Calculated properties

hydroxylated monoclinic HfO2(-111), with 2.3 terminal OH and 2.3 bridging OH per nm², Zn atom (bonded to 2 C, and to O and Hf of the surface) of intact adsorbed ZnMe2, coverage 0.76 per nm²; r²SCAN on r²SCAN+rVV10 geometries; Bader charge of Zn (ground state): 0.95 e; Bader charge of Zn (with the core hole, counting its charge): 1.51 e; adsorbate's gain of Bader electrons with the core hole (which overstates the charge transfer): 0.21
a single Ru adatom on Au(111) under 1.5% of biaxial compression; DFT (PBEsol) (remark: the same calculation in r2SCAN+rVV10 missed its lab check on metal adatoms); adsorption energy from the free atom (negative if bound): -3.633 eV
HfF4(100), ligand transfer F* + AlCl2(CH3) → Cl* + AlFCl(CH3), which hands Cl to a top Hf atom (originally bonded to 6 F), 1.52 nm² cell; rev-vdW-DF2//r²SCAN+rVV10 (remark: not checked against measurements); adsorption energy before reaction (negative if bound): -1.41 eV; reaction energy (from the separated reactants to the separated products): -0.01 eV; reaction energy (from the separated reactants to the adsorbed products, before desorption): -1.53 eV; desorption energy of the gaseous product: 1.53 eV
wurtzite-type Al0.86Sc0.14N(0001) capacitor with N-terminated NbN(111) electrodes at zero bias, film thickness 8 cation layers, ordered zigzag chains of the minor cation, B1-NbN constrained to the film's in-plane lattice, one domain; r²SCAN+rVV10 (remark: not checked against measurements; an electrode reconstructed; an interface reacted); out-of-plane electric field in the film (negative if it opposes the polarization): -3.3 MV/cm